First-principles data

Compound; Case; Functional; Average distance between Fe and the ligand's coordinating O [Å]; d_avg(Fe–OH) [Å]; Average Fe–OH₂ bond length [Å]; Number of solute–outer water hydrogen bonds with the solute as donor; Number of hydrogen bonds donated to the solute by outer-shell water molecules
[Fe(H₃SiO₄)(OH)(H₂O)₄] in water; "octahedral, quintet, ligand bound by 1 O, protonated at O ×3; ligand, in any protonation state: silicate"; B3LYP-D4/C-PCM with 12 explicit outer waters; 2.134; 2.034; 2.252; 9; 7